{"formula": "tetragonal BaSrPb", "sg": "P4/nmm, #129", "xc": "DFT (r2SCAN)", "electron effective mass [m_e]": 0.12}
{"formula": "orthorhombic Cu3Co4Ni5", "sg": "Pmm2, #25", "case": "P = 10 GPa", "xc": "AM05", "total magnetic moment per atom [μB/atom]": 0.76}
{"formula": "Hf2MoC2N", "sg": "Imm2", "xc": "PET-MAD-S 1.6 (machine-learned potential)", "G_VRH [GPa]": 136.5, "Young's modulus (Voigt–Reuss–Hill average) [GPa]": 347.3, "νH": 0.272, "vL (polycrystal) [km/s]": 6.077, "polycrystalline shear wave velocity [km/s]": 3.399, "Debye temperature ΘD from the average sound velocity [K]": 499.0}
{"formula": "Ti2Ta2SSe7", "sg": "P3m1", "case": "on the lattice of Hf2Ta2SSe7", "xc": "rev-vdW-DF2", "calculated electronic band gap [eV]": 0.00}
{"formula": "tetragonal Ga2TeSe4", "sg": "I4/m, #87", "case": "under uniaxial strain of -1% in the [001] direction", "xc": "SCAN+rVV10", "atomic volume [A^3/atom]": 25.7}
{"formula": "FeCo3", "sg": "Pm-3m", "case": "on the lattice of TiCo3", "xc": "DFT-PBEsol", "Fermi velocity averaged over the Fermi surface [10⁵ m/s]": 3.188}
{"formula": "Ca2RuCoSn4", "sg": "Amm2", "case": "+1.5% biaxial strain in the (001) plane", "xc": "DFT-PBEsol", "strain energy per atom [meV per atom]": 5.118, "average in-plane stress (σxx + σyy)/2 (tensile > 0) [GPa]": 2.522}
{"formula": "FeCo8", "sg": "I4/mmm", "case": "+2% uniaxial strain along [110], other dimensions held", "xc": "hybrid DFT (HSE06)", "total magnetic moment per atom [μB/atom]": 1.99}